Computed values

DFT-r2SCAN gives Ba3Pd2Sn4 (C2/m, monoclinic) an elastic stiffness constant C44 of 22.0 GPa, an elastic stiffness constant C55 of 25.2 GPa, an elastic stiffness constant C66 of 19.2 GPa, an elastic stiffness constant C15 of -9.7 GPa, an elastic stiffness constant C25 of -15.4 GPa and an elastic stiffness constant C35 of -11.9 GPa.
DFT-r2SCAN predicts that Ga3Al (Cmmm, orthorhombic) (remark: elastically unstable) has an elastic stiffness constant C44 of 12.4 GPa, an elastic stiffness constant C55 of -1.3 GPa and an elastic stiffness constant C66 of 9.9 GPa.